r²SCAN+rVV10 predicts that MoO2Cl2 adsorbed on hydroxylated bixbyite Y2O3(111), with 3.1 bridging OH per nm² (coverage 0.52 per nm², intact) (remark: at best metastable, as a reacted form is lower in r2SCAN+rVV10) has a shortest bond from adsorbate O to surface Y of 2.43 Å, a shortest bond from adsorbate Mo to surface O of 1.88 Å, a shortest hydrogen bond (O-H···Cl, from the surface's H to the acceptor) of 2.24 Å, a largest change in Mo-Cl bond length on adsorption of 0.167 Å and a largest change in Mo-O bond length on adsorption of 0.064 Å.